Computed values

## (1 0 0) AlIn2Sb3 surface in I-4m2, 9.1 Å thick film
LAK results
computed lowest direct bandgap: 1.185 eV

## SnGeSe2 in Pmc2_1, two-dimensional structure, 2-layer slab
HSE06@PBE results
computed lowest direct bandgap: 1.456 eV